DFT results

At the rVV10 level, A15 Cr3Ga (space group Pm-3n) shows a net magnetic moment of 0.00 μB per atom.
According to r2SCAN+D3, Ni2SiO4 (space group Fd-3m) (remark: in its own antiferromagnetic order) has a net magnetic moment of 0.00 μB per atom.
At the PBE+D3 level, C15 TmPt₂ (remark: 4f moments left out) shows a net magnetic moment of 0.00 μB per atom.
At the LAK level, FeSi-type manganese monosilicide shows a net magnetic moment of 1.09 μB per atom. In the lab, it shows a saturation moment per atom of 0.2 μB (B20, spontaneous moment per Mn; helimagnetic in zero field).
At the PBE+U level, CdCl2-type NiCl2 (space group R-3m) shows a net magnetic moment of 0.67 μB per atom.
According to r2SCAN+D3, rocksalt vanadium nitride (remark: in its own antiferromagnetic order) has a net magnetic moment of 0.00 μB per atom.
At the revPBE level, MoOCl2 (space group C2/m) (remark: it relaxed far from the starting structure) shows a net magnetic moment of 0.00 μB per atom.
According to r2SCAN+rVV10, 1T-NiTe2 (space group P-3m1) has a net magnetic moment of 0.00 μB per atom.
According to revTPSS, hexagonal Co₂Al₅ (space group P6₃/mmc) has a net magnetic moment of 0.00 μB per atom.
At the B3LYP level, CdCl2-type manganese(II) chloride (remark: it relaxed far from the starting structure; in its own antiferromagnetic order) shows a net magnetic moment of 0.00 μB per atom.
At the HSE06+D3 level, trigonal TlAgSe₂ (space group P-31m) shows a net magnetic moment of 0.00 μB per atom.
According to optB88-vdW, NiNb2O6 (space group Pbcn) (remark: in its own antiferromagnetic order) has a net magnetic moment of 0.00 μB per atom.